formula & functional & remark & result \\
\hline
Co$_{0.65}$B$_{0.18}$P$_{0.17}$ glass & r2SCAN & a learned potential made the glass & density 7.607 g/cm³; mean coordination 11.2; mean bond length 2.374 Å; formation energy -0.120 eV/atom \\
amorphous W–N (60 at.% W and 40 at.% N) & r2SCAN & a learned potential made the glass & density 14.88 g/cm³; mean coordination 8.64; mean bond length 2.567 Å; formation energy -0.00990 eV/atom \\
amorphous SiBaBYO$_{x}$N$_{y}$ (Si:Ba:B:Y = 84:6:5:5, O:N = 78:22) & r2SCAN+rVV10 & a learned potential made the glass & density 2.718 g/cm³; Young's modulus 80.6 GPa; mean coordination of the cations 4.18; mean bond length 1.804 Å; formation energy -2.52 eV/atom \\
amorphous Ge$_{0.41}$Sb$_{0.19}$Te$_{0.27}$Se$_{0.13}$ & r2SCAN+rVV10 & a learned potential made the glass & density 5.439 g/cm³; Young's modulus 29.5 GPa; mean coordination 3.11; mean bond length 2.650 Å; formation energy 0.0347 eV/atom \\
amorphous Zn$_{0.53}$Sn$_{0.26}$In$_{0.21}$O$_{1.36}$ & r2SCAN+rVV10 & a learned potential made the glass & density 6.243 g/cm³; Young's modulus 108 GPa; mean coordination of the cations 4.99; mean bond length 2.062 Å; formation energy -1.67 eV/atom \\
amorphous HfZrO$_{x}$N$_{y}$ (Hf:Zr = 67:33, O:N = 86:14) & r2SCAN+rVV10 & a learned potential made the glass & density 8.309 g/cm³; Young's modulus 158 GPa; mean coordination of the cations 6.35; mean bond length 2.128 Å; formation energy -3.40 eV/atom \\
amorphous Ga$_{0.13}$Ag$_{0.07}$Se$_{0.8}$ & r2SCAN+rVV10 & a learned potential made the glass & density 4.816 g/cm³; Young's modulus 21.6 GPa; mean coordination 2.74; mean bond length 2.466 Å; formation energy -0.126 eV/atom \\
amorphous Si58Al16Ti15B11 oxide & r2SCAN+rVV10 & a learned potential made the glass & density 2.414 g/cm³; Young's modulus 63.1 GPa; mean coordination of the cations 4.02; mean bond length 1.661 Å; formation energy -2.98 eV/atom \\